Computed values

CaMgSn2P4 in I-4, no. 82 / r2SCAN / net magnetization: 0.00 Bohr magnetons per atom
LiZrCuP2 in P3m1 / PBE / net magnetization: 0.00 Bohr magnetons per atom
Ba2Sn in Pnma / HSE06 / net magnetization: 0.00 Bohr magnetons per atom
Li2CuNbSe4 in P-42m / r2SCAN / net magnetization: 0.00 Bohr magnetons per atom